First-principles data

An N atom (bonded to 2 C and Ta, and to Si of the surface; N-C 1.49 to 1.50 Å, N-Ta 2.18 Å, N-surface Si 2.00 Å) of intact adsorbed Ta(NMe2)5 on clean (100) surface of silicon with p(2×2) ordering of buckled dimers (areal coverage of 0.85 per square nanometer) was studied in r2SCAN on r2SCAN+rVV10 geometries (remark: partly dissociated, with a bond stretched by over 18%; at best metastable, as a reacted form is lower), where its Bader charge of N (ground state) equals -1.41 e, its Bader charge of N (with the core hole, counting its charge) equals -1.29 e and its adsorbate's gain of Bader electrons with the core hole (which overstates the charge transfer) equals 0.24.

The reaction O-[C5H13O2Si]* + Hf(NMe2)4 → O-Hf(NMe2)3* + [C5H13O2Si]NMe2 (Hf(NMe2)4 = tetrakis(dimethylamido)hafnium) at a full inhibitor layer of trimethoxy(propyl)silane (bound by Si(nPr)(OMe)3 + H* → SiC5H13O2* + CH4O; 1.6 per nm²), less one molecule per cell, on amorphous Ta2O5 with 4.7 OH per nm² (1.27 nm² cell) was studied in HSE06-D3(BJ)//r2SCAN+rVV10 (remark: not checked against measurements; from a constrained structure, not a true saddle; one patch of a glass that a learned potential made; other bonds change too; the slab has a lower form), where its transition-state energy (relative to the separated reactants) equals 0.46 eV.

perovskite LaErO₃ was studied in PBEsol (remark: this method missed its lab check; 4f levels left out), where its computed band gap equals 4.4 eV.

Within r2SCAN + transition-state theory with r2SCAN vibrations, Pt₂Al₃ (P3̄m1, #164) (Pt excess of 0.2 at.%) (remark: this method missed its lab check on diffusion in compounds; a lower path may exist) is found to have a Arrhenius activation energy at 300 °C of the net-transport (not tracer) diffusivity of Al (in the basal plane) of 1.98 eV, a log10 of the net-transport (not tracer) diffusivity of Al in cm²/s at 100 °C (in the basal plane) of -29.9, a log10 of the net-transport (not tracer) diffusivity of Al in cm²/s at 300 °C (in the basal plane) of -20.6, a log10 of the net-transport (not tracer) diffusivity of Al in cm²/s at 400 °C (in the basal plane) of -18.0, a prefactor of the net-transport (not tracer) diffusivity of Al (in the basal plane) of 0.0008 cm²/s and an activation volume of the net-transport (not tracer) diffusivity of Al (in the basal plane) of 1.42 atomic volumes.

Within LAK on r2SCAN geometries, a Ga atom (bonded to 4 O; 3.16 Å from the defect) at an O vacancy holding two H (charge +2; as one H on metal and a hydroxyl; the missing O was bonded to 2 In, 1 Ga and 1 Zn; nearest metals Ga at 1.7 Å, Zn at 2.2 Å, In at 2.3 Å, In at 2.3 Å and In at 3.7 Å) in a-InGaZnO₄ model prepared by cooling at 270 K/ps (remark: such values missed their lab check; a learned potential made the glass) is found to have a quadrupole coupling C_Q of ⁷¹Ga of -7.6 MHz.

The reaction SiH4(g) + H* → SiH3* + H2(g) (exchange with a surface group; the two bonds swap partners) at a surface Ge atom next to Si on H-passivated Si(001)-(2×1) (surface cell area 2.36 nm²) was studied in transition-state theory on rev-vdW-DF2//r2SCAN+rVV10 (remark: not checked against measurements), where its log10 of the rate of crossing the barrier in s⁻¹ (from the gas at 1 Torr, per free site, 400 °C) equals -12.2, its log10 of the rate of crossing the barrier in s⁻¹ (from the gas at 1 Torr, per free site, 600 °C) equals -8.5, its log10 of the rate of crossing the barrier in s⁻¹ (from the gas at 1 Torr, per free site, 800 °C) equals -6.1 and its log10 of the rate of crossing the barrier in s⁻¹ (from the gas at 1 Torr, per free site, 1000 °C) equals -4.5.

(cyclopentadienyl)tris(dimethylamido)hafnium adsorbed on a full inhibitor layer of diethyl sulfide (bound by Et2S → C4H9S* + ½ H2; 2.7 per nm²) on clean Cu(111) surface (1.48 nm² surface unit cell) was studied in r2SCAN+rVV10, where its shortest distance from the molecule's H to an inhibitor's H equals 2.20 Å, its height of the precursor's Hf above the undisturbed layer's top heavy atom equals 3.5 Å and its net Bader charge of the adsorbed molecule equals 0.00 e.

Within B3LYP-D4/C-PCM with 12 explicit outer waters, aqueous [B(O2)(OH)3]²⁻ (tetrahedral, singlet, ligand bound by 1 O; ligand, in any protonation state: peroxide) is found to have a mean bond length from B to the ligand's O of 1.508 Å, a mean bond length from B to hydroxide of 1.469 Å, a number of hydrogen bonds donated to the outer waters of 2 and a number of hydrogen bonds accepted from the outer waters of 9.

Within rev-vdW-DF2, Mo(321) with an adlayer of H atoms (1.11 nm² surface supercell) is found to have a work function (0.9 per nm²) of 4.55 eV, a mean Bader charge per adsorbate (0.9 per nm²) of -0.46 e, a work function (2.7 per nm²) of 4.64 eV, a mean Bader charge per adsorbate (2.7 per nm²) of -0.46 e, a work function (5.4 per nm²) of 4.88 eV and a mean Bader charge per adsorbate (5.4 per nm²) of -0.44 e.

The reaction Ru(tmm)(CO)3 → Ru(tmm)(CO)2* + CO* (Ru(tmm)(CO)3 = tricarbonyl(trimethylenemethane)ruthenium) at a full inhibitor layer of C6H6 (bound by C6H6 → C6H6*; 2.5 per nm²) on bare Ru(0001) (1.57 nm² cell, gas at 10 Pa) was studied in transition-state theory on r2SCAN+rVV10 (remark: not checked against measurements; from a constrained structure, not a true saddle; includes a rearrangement of the surface; the inhibitors move aside, over an unknown barrier; the top may be a constrained point on the way into the layer; with estimated vibrations), where its log10 of the prefactor of the reaction from the adsorbed state in s⁻¹ (250 °C) equals 12.8 and its log10 of the rate constant of the reaction from the adsorbed state in s⁻¹ (250 °C) equals -2.2.

Within PBEsol + Boltzmann transport with a constant mean free path, YNi₄Si (Cmmm, #65) (r²SCAN geometry, c < a < b setting) (remark: the same calculation in r2SCAN missed its lab check) is found to have an apparent carrier density from the size of the mean Hall coefficient at 295 K of 25.6 ×10²² cm⁻³ and a Hall mobility at 295 K per nm of mean free path of 0.221 cm²/(V s).

Within B3LYP-D4/C-PCM with 12 explicit outer waters, In(C₃H₃O₄)(H₂O)₅²⁺ (aq) (octahedral, singlet, ligand bound by 1 carboxyl O, protonated at carboxyl O; ligand, in any protonation state: malonate) is found to have a mean bond length from In to the ligand's carboxyl O of 2.183 Å, a mean bond length from In to water of 2.195 Å, a number of hydrogen bonds donated to the outer waters of 9 and a number of hydrogen bonds accepted from the outer waters of 3.